crystal; system; functional; remark; result
clean Mo(110) + 4.8 F/nm²; recoil ejection of F from the surface, topmost F, bonded to 3 Mo atoms of the slab, initial velocity along the outward normal, 0.84 nm² supercell, T = 0 K; r²SCAN molecular dynamics; not checked against measurements; outward kinetic energy of escaped fluorine (estimated, 7.73 eV recoil) 2.33 eV
initially bare TiN(100), with N replaced by 3 F at 5.6 per nm²; recoil ejection of F from the surface, F atom 2.81 Å below the topmost atom, with 3 F-Ti bonds to the surface, recoil along the outward surface normal, 0.71 nm² cell, 0 K; r²SCAN molecular dynamics; not checked against measurements; outward kinetic energy of escaped fluorine (estimated, 10.77 eV recoil) 0.24 eV